DFT results

According to r²SCAN+D4, a sheet of SbSeCl [R-3m] (2 layers) has a hole mass (harmonic mean over directions) of 1.022 m_e.
At the DFT (PBEsol) level, rhombohedral Sc<sub>2</sub>AsTe [R-3m] shows a volume of 22 Å³ per atom.